Compound & Case & Functional & Remark & Result \\
\hline
free-standing ($\bar{1}$11) slab of monoclinic (P21/c) HfO$_2$ with 6 cation layers & bare, doped with 1 Ti for Hf per 44 Å² cell, dopants in the outermost cation layer & r2SCAN+rVV10 & not checked against measurements & energy of solution of rutile TiO$_2$ with formation of monoclinic HfO$_2$ 0.052 eV per Ti; ΔE$_{vac}$(doped) − ΔE$_{vac}$(undoped) with ΔE$_{vac}$ taken as dopant-side face minus far face 0.15 eV \\
Cl-covered Mo(110) (0.9 Cl atoms per nm² on the terrace) & etch step *MoCl3 + *Cl → MoCl4(g) (the Mo is an adatom, and takes Cl from the terrace), 1.12 nm² cell & r2SCAN+rVV10 & not checked against measurements; the initial surface has a lower form & reaction energy to the adsorbed product in its most stable configuration found 0.22 eV \\